First-principles data

crystal & symmetry & functional & remark & formation energy referenced to the R3 phases of Cd3SSe2 and Zn3SSe2 [meV per atom] \\
\hline
ZnCd5S2Se4 & R3, #146 & PBE & doubtful: it includes the strain energy of another functional's geometry & 1.615 \\